First-principles data

r2SCAN on HSE06 geometries predicts that a complex of a Li substitutional on Ga and a Fe substitutional on Ga in β-Ga2O3 (charge -1, spin 2, on the Ga site with 4 O at a mean 1.84 Å and the Ga site with 6 O at a mean 2.00 Å, about C1 symmetry, nucleus: O with 2 Ga at 1.84 to 1.85 Å and 1 Fe at 1.93 Å, 1.93 Å from the atom with the most spin) has a quadrupole coupling eQVzz/h of ¹⁷O of 6.29 MHz and a net spin on the atom (in its Voronoi cell) of 0.092 electrons.

detailed balance with unit sticking on optB88-vdW//rev-vdW-DF2 predicts that Al(CH3CH(CH2)CH3)F2 adsorbate on Ni2Al3(10-11) with Al termination (remark: the same calculation in rev-vdW-DF2 missed its lab check on binding energies) has a log10 of the desorption rate constant in s⁻¹ (200 °C) of -8.7, a log10 of the desorption rate constant in s⁻¹ (300 °C) of -4.0 and a log10 of the desorption rate constant in s⁻¹ (400 °C) of -0.8.